Simulation summary

r²SCAN run on rhombohedral SrAg4Sb2 (R-3m, #166) finished: Sr 4d partial density of states at the Fermi level per eV per Sr atom = 0.23, Ag 4d partial density of states at the Fermi level per eV per Ag atom = 0.017, Sb 5s partial density of states at the Fermi level per eV per Sb atom = 0.006, Sb 5p partial density of states at the Fermi level per eV per Sb atom = 0.15